First-principles data

InN(000-1) surface with hydrogen adatoms, reaction H* → H(g) (desorption of a radical) at a surface N atom, H-covered to 0.75 monolayer, 1.30 nm² periodic surface cell / RPBE//r2SCAN+rVV10 (remark: not checked against measurements) / desorption energy: 4.53 eV
monoclinic hafnium oxide, V_O–Sr_Hf pair, charge -1, spin 1/2, on the O site with 3 Hf at a mean 2.08 Å, about C1 symmetry, nucleus: Hf with 6 O at 2.05 to 2.18 Å, with the most spin / DD-PBE0 on HSE06 geometries / net spin within the atom's Voronoi cell: 0.280 electrons
fluorinated rutile GeO2(110) (5.6 nm⁻² terminal F, 5.6 nm⁻² bridging F), etch step *GeF + HCl(g) → *GeF-Cl + H (on 1 O) (HCl splitting its H-Cl bond), computational cell spanning 1.07 nm² in the surface plane / r2SCAN+rVV10 (remark: other bonds change too; sensitive to the slab's thickness) / zero-point energy term ΔZPE in the reaction barrier from the adsorbed state: -0.03 eV / ΔZPE (separated reactants → TS): -0.01 eV / change in zero-point energy from the separated reactants to the product: 0.14 eV
amorphous Ga2O3, O atom (neighbours Ga at 1.87 Å (which has 4 O), Ga at 1.97 Å (5 O), Ga at 1.99 Å (5 O)), defect-free, quenched sample 1, 1 eV broadening, energy scale calibrated to ZnO's measured peak / LAK with a full core hole on r2SCAN geometries (remark: such values missed their lab check; a learned potential made the glass) / X-ray absorption onset E_onset at the O K edge (0.25 Mb criterion): 532.43 eV / centroid energy of the O K-edge absorption spectrum between 528 and 548 eV: 538.80 eV / E_peak (O K-edge XAS, peak 1 of 3): 534.9 eV / O K-edge absorption peak energy (2nd of 3 peaks): 539.2 eV / O K-edge XAS peak energy E_peak (3rd of 3): 541.6 eV
amorphous InGaZnO4 generated with a cooling rate of 3 K/ps, O atom (neighbours Ga at 1.81 Å (which has 4 O), Zn at 1.94 Å (5 O), Zn at 1.99 Å (3 O); 2.85 Å from the defect) at an O vacancy (charge 0; the missing O was bonded to 1 In, 1 Ga and 1 Zn; nearest metals In at 1.7 Å, Zn at 2.0 Å, Ga at 2.1 Å, Zn at 2.8 Å and Ga at 3.1 Å), convolved with a 1 eV broadening function, energies calibrated on the observed peak of ZnO / LAK with a full core hole on r2SCAN geometries (remark: not checked against measurements; a learned potential made the glass; it may ionize in a larger cell) / peak absorption cross section at the oxygen K edge (1st peak out of 3): 1.11 Mb / X-ray absorption cross-section σ at the 2nd of 3 O K-edge peaks: 0.57 Mb / oxygen K-edge X-ray absorption cross section at peak 3 of 3: 0.45 Mb
a Ge dangling bond (backed by two Ge and one Si) near the interface of SiO2 on relaxed Si0.25Ge0.75(001), 0.5 Å into the Si0.25Ge0.75 from interface 2, total charge +1, reaction: Ge-H → bare Ge + H in a nearby bond / HSE06 hybrid DFT (remark: one path at one site in one model; more than one step, with one saddle converged; a carrier stays in the bands, so the reacting atoms have another charge; this method missed its lab check) / forward energy barrier: 2.13 eV / Ea,rev: 0.69 eV
N_Ge at a Ge dangling-bond site backed by three Ge atoms near the Ge(001)/SiO2 interface, depth in Ge = 1.0 Å, relative to interface 2 / HSE06 hybrid DFT (remark: one site in one model) / total spin magnetic moment (q = -2): 0.00 Bohr magnetons / nearest-neighbor distance of the N atom, to Ge, charge state -2: 1.887 Å / partial charge of the nitrogen atom from intrinsic atomic orbitals, charge state -2: -0.88 e
pristine (110) surface of rutile TiO2, ordered monolayer of the thiol C11H22S (R-SH → RS* + H*, R = undec-10-enyl, H* on a surface anion), packing density 3.49 molecules/nm², 2 per supercell / optB88-vdW on rev-vdW-DF2 geometries (remark: not checked against measurements; sensitive to the slab's thickness; protons moved, so the layer isn't quite the equation's product) / monolayer formation energy per molecule from the uncoated substrate and the vapor (negative values favorable): -2.09 eV
AlH(iPr-amd) adsorbed on Al/Cu-terminated θ-CuAl2(101), iPr-amd: N,N'-diisopropylacetamidinate / RPBE//rev-vdW-DF2 (remark: the same calculation in rev-vdW-DF2 missed its lab check) / reaction energy to form it from solid aluminum and gaseous CH4, NH3 and H2: 7.43 eV
Ge(111) with a full H monolayer, one per outermost Ge, plus 21.7 adsorbed O per nm², reaction 1/2 O2(g) → O(surface), simulation cell with a 1.25 nm² cross-section parallel to the surface / RPBE//r2SCAN+rVV10 (remark: r2SCAN+rVV10 missed its lab check on metals; a rebuilt layer, which a real surface needn't reach) / avg. reaction energy, zero to current coverage: -2.18 eV / average reaction energy from 14.4 per nm² to this coverage: -2.27 eV
vanadium nitride (P-6m2, hexagonal), Mg_i diffusion / r2SCAN meta-GGA (remark: not checked against measurements) / migration barrier Em (∥ [001]): 1.38 eV / migration barrier in all three dimensions: 1.41 eV / dissolution energy of Mg at the rate-limiting saddle point (reference: bulk magnesium): 11.63 eV
freestanding (101)-oriented tetragonal ZrO2 (P42/nmc) thin film with a thickness of 6 cation layers, indexed with a 3.6 × 3.6 × 5.2 Å unit cell, 1×2 lateral cell, unpassivated faces, 2 La at Zr sites plus 1 vacant O site per 91 Å² cell, dopants in the outermost cation layer / r2SCAN+rVV10 (remark: not checked against measurements) / dopant-induced mean bond-vector change of cation layer 1 (layers counted from the face near the dopants): 0.45 Å / dopant-induced mean bond-vector change of cation layer 2 (layers counted from the face near the dopants): 0.23 Å / dopant-induced mean bond-vector change of cation layer 3 (layers counted from the face near the dopants): 0.09 Å / dopant-induced mean bond-vector change of cation layer 4 (layers counted from the face near the dopants): 0.04 Å / dopant-induced mean bond-vector change of cation layer 5 (layers counted from the face near the dopants): 0.03 Å / dopant-induced mean bond-vector change of cation layer 6 (layers counted from the face near the dopants): 0.04 Å
amorphous InGaZnO_x (In/Ga/Zn molar ratio 3/1/2), Zn atom (neighbours O at 1.90, 1.90 and 1.94 Å; H at 1.84 Å; nearest metal Ga at 2.92 Å; 1.84 Å from the defect) at an O vacancy holding two H (charge +2; as one H on metal and a hydroxyl; the missing O was bonded to 1 In and 2 Zn; nearest metals Zn at 1.9 Å, Zn at 2.0 Å, In at 2.1 Å, In at 3.3 Å and Ga at 3.4 Å) / HSE06 ΔSCF on r2SCAN geometries (remark: not checked against measurements; a learned potential made the glass; without the cell's charged background, about 0.2 eV higher per unit of positive charge) / zinc 2p core-level binding energy minus its mean value in the film without defects: 0.45 eV
gaseous La(OEt)3, name: triethoxolanthanum / ωB97X-D3(BJ) / net atomic charge of lanthanum in the Hirshfeld scheme: 1.03 e / q_Hirshfeld(OEt): -0.34 e
bare Co(0001) slab, surface Co atom (bonded to 9 Co, and to Cl and Mo of the adsorbate; 0.1 Å above the adsorbate-free surface's top heavy atom; one of 2 alike) beside the adsorbed product of the step MoCl3* → MoCl2* + Cl* (earlier: MoCl5 dissociates at its bond to Cl, then the fragment gives Cl to the face), coverage 1.19 × 10¹⁴ cm⁻² / r2SCAN+rVV10 (remark: the product may have lower forms) / smallest bonded Co–Co distance: 2.41 Å / largest bonded Co–Co distance: 2.53 Å / bond length between surface Co and adsorbate Cl: 2.55 Å / bond length between surface Co and adsorbate Mo: 2.78 Å
Mg (P63/mmc), cleavage on the (10-11) plane, cut between atomic planes 2.02 Å apart / RPBE on rescaled r2SCAN geometries (remark: not checked against measurements) / Griffith work of fracture after relaxation in a 1×1 in-plane cell (both fracture surfaces together): 1.185 J m⁻² / unrelaxed work of separation (both surfaces combined): 1.192 J m⁻² / maximum traction under rigid separation (estimated at the r2SCAN peak-traction opening): 6.84 GPa
one O atom on free-standing graphene with a V2 defect / r2SCAN+rVV10 (remark: not checked against measurements; roughly relaxed, and needn't be a minimum or a saddle) / energy at the narrowest point of the widest pore, relative to the free atom: -5.41 eV
amorphous oxide of Ga and Zn in the atomic ratio 1:5, Zn atom (neighbours O at 1.93, 1.95 and 1.98 Å; H at 1.67 Å; nearest metal Zn at 2.55 Å; 1.67 Å from the defect) at an O vacancy holding one H (charge +1; as H on metal; the missing O was bonded to 5 Zn; nearest metals Zn at 2.1 Å, Zn at 2.1 Å, Zn at 2.4 Å, Zn at 2.4 Å and Zn at 2.8 Å) / HSE06 ΔSCF on r2SCAN geometries (remark: not checked against measurements; a learned potential made the glass; without the cell's charged background, about 0.2 eV higher per unit of positive charge) / zinc 2p core-level binding energy minus its mean value in the film without defects: 0.52 eV
Si-O bond cleavage in SiF2-O of ring SiF2O(SiH2O)3 by H3PO4 in water (SiO2 cluster model), associative pathway, 3 additional explicit waters, etchant concentration 1 mol/L / r2SCAN-D4/SMD//B3LYP-D4 (remark: this method missed its lab check; the change with temperature is unreliable) / log10 k (Eyring, per bond, k in s⁻¹, 80 °C, 1 M etchant): 2.8 / log10 k (Eyring, per bond, k in s⁻¹, 160 °C, 1 M etchant): 2.6
amorphous InGaZnO_x (In/Ga/Zn molar ratio 1/1/4), O atom (bonded to 1 Ga and 3 Zn; 2.87 Å from the defect) at an O vacancy (charge 0; the missing O was bonded to 2 Ga and 2 Zn; nearest metals Ga at 1.5 Å, Ga at 1.6 Å, Zn at 2.5 Å, Zn at 2.8 Å and Zn at 3.3 Å) / HSE06 on r2SCAN geometries (remark: such values missed their lab check; a learned potential made the glass; includes a lasting rearrangement of the glass) / ¹⁷O quadrupole coupling C_Q (eQV_zz/h): 1.21 MHz
antipolar Pbca phase of ZrO2 with Ga substituted on 12.5% of the cation sites and 3.12% of the O sites vacant for charge compensation, polar-phase (111) in-plane lattice, ε∥ = -2%, this phase in its lowest-energy epitaxial orientation, single quasirandom Zr28Ga4O62 supercell / r2SCAN+rVV10 / mean Bader charge on Ga atoms: 2.01 e / mean Bader charge on Zr atoms: 2.68 e / mean Bader charge on O atoms: -1.34 e
gas-phase dissociative electron attachment e⁻ + Te(NEt2)(OH) → Te(OH) + NEt2⁻ / r2SCAN-D4//ωB97X-D3(BJ) (remark: not checked against measurements) / Eth (thermochemical, 0 K): 1.16 eV
wurtzite GaN (P63mc), Al on Ga's site next to Fe on Ga's site, net spin 5 μB at charge 0 and 4 μB at charge -1 / DD-r2SCAN (remark: such values missed their lab check) / E_rel (q = 0, from the q = -1 geometry): 0.58 eV / Huang–Rhys factor S for relaxation in charge state 0 from the geometry of charge state -1: 8.0 / effective phonon energy at charge 0, 0/-1 configuration coordinate: 67 meV / E_rel (q = -1, from the q = 0 geometry): 0.56 eV / Huang–Rhys factor S for relaxation in charge state -1 from the geometry of charge state 0: 8.1 / effective phonon energy at charge -1, 0/-1 configuration coordinate: 63 meV
amorphous SiCN:H dielectric whose H atomic fraction is 21% (represented by Si46N32C26H28), reaction Si-C + H2 → Si-H + H-C of one molecule with one Si-C bond, min. found across such bonds / r2SCAN+rVV10 (remark: this method missed its lab check on reaction energies; the glass is a bond-switching model; this glass's gap and easiest reactions may be those of defects) / energy of the product minus that of the free molecule plus the empty glass: -1.49 eV